First-principles data

crystal  space group  system  functional  work function [eV]
BaAg2Ge2  I4/mmm  (100) facet, film 9.1 angstroms in thickness  PBEsol+D3(BJ)  3.68
CaPd2PAs  I4mm  (100) surface, 8.4 Å film  DFT (PBEsol)  4.12
VPtB  Cmcm  (001) surface, 5.8 Å film  r2SCAN+SOC  4.33
La2Y2Ge2O  I4/mmm  (100) surface, 4.5 Å film  r2SCAN meta-GGA  2.96